{"compound": "Sc8MgC5", "space_group": "C2/m", "method": "r2SCAN", "formation enthalpy [eV/atom]": -0.58}
{"compound": "ScPt2", "space_group": "I4_1/amd", "method": "r2SCAN", "formation enthalpy [eV/atom]": -1.22}